Calculated properties

With MS-PBEl, we obtain for Sr2RhAl (R3m) a D(E) averaged from about 0.2 eV below to about 0.2 eV above EF of 0.716 states/eV per atom and a ⟨vF⟩ of 4.481 10⁵ m/s. Calculations on VCrP8 (C2) with LDA yield a D(E) averaged from about 0.2 eV below to about 0.2 eV above EF of 0.336 states/eV per atom. Calculations on ZrGe₂ (zirconium digermanide) (P4/nmm) with PBEsol yield a D(E) averaged from about 0.2 eV below to about 0.2 eV above EF of 0.839 states/eV per atom and an energy per atom referenced to the P6222 structure of 183.0 meV atom⁻¹. Calculations on V₃Hf₄Ga (Pmmm) with r²SCAN yield a D(E) averaged from about 0.2 eV below to about 0.2 eV above EF of 0.467 states/eV per atom, a near-EF spin polarization of -72.03 % and a maximum atom-resolved spin moment of 2.316 μB. Calculations on La₂Pd₄GeSb₃ (P4̄m2) with sX-LDA (remark: doubtful) yield a D(E) averaged from about 0.2 eV below to about 0.2 eV above EF of 0.353 states/eV per atom. Calculations on Ru₂Ni₃Al₃Si₂ (Amm2) (ε_biax = +1% in the (001) plane) with MVS yield a D(E) averaged from about 0.2 eV below to about 0.2 eV above EF of 0.305 states/eV per atom. With PBEsol, we obtain for tetragonal triuranium silicide (ε_biax = +2.4% in the (100) plane) a D(E) averaged from about 0.2 eV below to about 0.2 eV above EF of 2.270 states/eV per atom, a strain energy of 20.98 meV atom⁻¹ and a ⟨σ∥⟩ (tension positive) of 7.140 GPa. Calculations on Au₃Cu₃Ga₂ (Pmmm) with BEEF-vdW yield a D(E) averaged from about 0.2 eV below to about 0.2 eV above EF of 0.312 states/eV per atom.